formula, symmetry, case, functional, remark, energy of formation [eV]
FeAlO4, I41md, "neutral missing aluminum atom, 36-atom cell, μ_i = μ_i(pure element)", r²SCAN+rVV10, not the ground state, 12.75